Computed values

crystal  space group  case  functional  remark  result
gaseous B(CH2SiMe3)Cl2  -  name: dichloro(trimethylsilylmethyl)borane  binary-encounter-Bethe (BEB) theory on Hartree-Fock orbitals with an ωB97M-V threshold  not checked against measurements  peak total electron-impact ionization cross section 21.7 Å²; electron energy at the peak of the ionization cross section 72 eV
Al(Me-amd)(C<sub>2</sub>H<sub>5</sub>)* on mixed Al/Ni-terminated NiAl(110)  -  Me-amd: N,N'-dimethylacetamidinate  r²SCAN+rVV10//rev-vdW-DF2  the same calculation in rev-vdW-DF2 missed its lab check  formation energy (against Al(s), CH4(g), NH3(g) and H2(g)) 3.75 eV
the aqueous equilibrium [HfF3(OH)(H2O)2] + HF ⇌ [HfF4(H2O)2] + H2O  -  -  DLPNO-CCSD(T)/CBS//B3LYP-D4 plus ωB97M-V/SMD solvation with no outer waters  not checked against measurements, and ωB97M-V/SMD's mean absolute error on binding constants is 8.1 log units  log10 of the equilibrium constant at 25 °C 10.4
PH<sub>3</sub> adsorbed on an amorphous Si<sub>3</sub>N<sub>4</sub> surface carrying 4.3 NH<sub>2</sub> and 4.3 NH groups per nm²  -  non-dissociative adsorption, θ = 0.86 nm⁻²  r²SCAN+rVV10  one small patch, and a learned potential made the glass; the surface is metastable, as it has a lower form  net Bader charge on the adsorbate -0.01 e; vacuum level shift on adsorption 0.14 eV
nitrogen on the oxygen sublattice at the 180-degree (11-20) domain wall in R3c-phase LiNbO<sub>3</sub>  -  Y-type wall, q = -1, defect at (0.25, 0.625, 0.875) in the rhombohedral cell of the paraelectric parent, 82 Å² of wall per defect  PBEsol on r²SCAN+rVV10 geometries  not checked against measurements; uncorrected for its images' field, which can attract the wall  barrier for the wall to step through the defect (easier direction) 0.077 eV; barrier for the wall to step through the defect (harder direction) 0.171 eV; highest overall climb for the wall to pass the defect (easier direction) 0.319 eV; highest overall climb for the wall to pass the defect (harder direction) 0.351 eV
4H-SiC(0001), with one OH on each top Si atom  -  MoF6 adsorbed, 0.98 nm² cell  r²SCAN+rVV10  not checked against measurements; an electron probably moves on adsorption; on the hexagonally stacked one of this polytype's two terraces  molecular adsorption energy (negative if bound) -0.34 eV
isolated Fe atom on substrate-free 1H-WS<sub>2</sub> single layer with a through-thickness S divacancy, one S atom missing from each face at the same lateral site  -  -  rev-vdW-DF2 on r²SCAN+rVV10 geometries  the same calculation in r2SCAN+rVV10 missed its lab check  binding energy (at its deepest site, against the free atom, positive if bound) 3.52 eV; energy relative to the free atom (at the transition state for passing through) -0.76 eV; energy relative to an adatom on the pristine sheet (at its deepest site) -1.57 eV; energy relative to an adatom on the pristine sheet (at the transition state for passing through) 1.19 eV
zinc-blende SiGe  F-43m  B on Ge's site next to a vacancy of Si, an ordered alloy, charge 0, spin 1/2, about Cs symmetry, nucleus: Ge with 3 Si at 2.41 to 2.48 Å, 3.69 Å from the atom with the most spin, mean of 2 alike  r²SCAN on HSE06 geometries  rough, as it's sensitive to the k-mesh; the isotropic part lacks core polarization  isotropic ⁷³Ge hyperfine coupling a -35.3 MHz; axial ⁷³Ge hyperfine coupling b (A∥ = a + 2b) -2.01 MHz
cyclo[CCHCHCHCHCH]* → CHCHCHCHCCH* on Mo(111)  -  -  rev-vdW-DF2  -  C-C distance in the transition state (breaking bond) 2.07 Å; magnitude of the transition state's imaginary frequency (rigid slab) 407 cm-1; net Bader charge on the adsorbate in the transition state -1.85 e; zero-point correction to the forward barrier -0.07 eV
InGaZnO<sub>4</sub> (amorphous, low density, 4.75 g/cm³)  -  O atom (bonded to 1 Ga and 3 Zn at 1.81 to 2.32 Å), defect-free quenched configuration #3  HSE06 on r²SCAN geometries  such values missed their lab check; a learned potential made the glass  quadrupole coupling C_Q of ¹⁷O 3.33 MHz
the reaction Ti(N(CH3)2)2Cl2* → Ti(N(CH3)2)2Cl* + Cl* on Al-terminated γ-TiAl(110)  -  -  harmonic transition-state theory on RPBE//rev-vdW-DF2  -  log10 of the forward rate constant in s⁻¹ (200 °C) 8.4; log10 of the forward rate constant in s⁻¹ (300 °C) 9.3; log10 of the forward rate constant in s⁻¹ (400 °C) 9.9; log10 of the backward rate constant in s⁻¹ (300 °C, per site at unit coverages) 7.1; log10 of the reaction probability per collision from the gas (300 °C) -9.5
In-Ga-Zn oxide (amorphous, 1:3:6 metal atomic ratio)  -  In atom (neighbours O at 2.06, 2.07, 2.10, 2.13 and 2.24 Å; nearest metal Zn at 3.20 Å; 5.04 Å from the defect) at an O vacancy (charge +1; the missing O was bonded to 2 Ga and 1 Zn; nearest metals Ga at 1.7 Å, Zn at 2.6 Å, Zn at 3.1 Å, Ga at 3.2 Å and Zn at 3.5 Å)  LAK on r²SCAN geometries  a learned potential made the glass; this form is never the stable one in HSE06  net s spin on the atom (in its PAW sphere) 0.008 electrons; net p spin on the atom (in its PAW sphere) 0.004 electrons; net d spin on the atom (in its PAW sphere) 0.001 electrons
Cl on O's site in amorphous In-Ga-Zn oxide (In:Ga:Zn = 2:3:1)  -  charge -1, as a chloride ion, with two electrons trapped near it, with Cl bonded to Ga at 2.32 Å, In at 2.49 Å  r2SCAN  a learned potential made the glass; in a larger cell the conduction band may take its electrons  highest harmonic wavenumber of the defect's atoms, with the host held 317 cm-1; Bader charge of that Cl -0.65 e
In-Ga-Zn oxide (amorphous, 1:1:4 metal atomic ratio)  -  O atom (neighbours Ga at 1.82 Å (which has 4 O), Ga at 1.87 Å (4 O), Zn at 2.02 Å (5 O)), defect-free melt-quenched model 2, after rearrangement to a lower-energy configuration, 1 eV broadening, energies calibrated against the measured peak of ZnO  r²SCAN with a full core hole  not checked against measurements; a learned potential made the glass  peak cross-section of the O K-edge absorption (1st of 3 peaks) 1.08 Mb; peak cross-section of the O K-edge absorption (2nd of 3 peaks) 0.98 Mb; peak cross-section of the O K-edge absorption (3rd of 3 peaks) 0.43 Mb
CH<sub>4</sub> adsorbed on α-cristobalite SiO<sub>2</sub>(101) with 2.4 –OSi(CH3)3 and 2.4 –OH per nm²  -  non-dissociative adsorption, θ = 0.61 nm⁻²  RPBE-D3//r²SCAN+rVV10  not checked against measurements; one of several forms of this termination  adsorption energy (negative if bound) -0.22 eV
wurtzite AlN  P6<sub>3</sub>mc  Zr on the Al site (Zr<sub>Al</sub>), charge +1, atom: N with 4 Al at 1.91 to 1.96 Å and 1 Zr at 2.91 Å, 2.9 Å from the defect  PBEsol ΔSCF on r²SCAN geometries  such values missed their lab check  core-level N 1s binding-energy shift (relative to the perfect crystal) 0.77 eV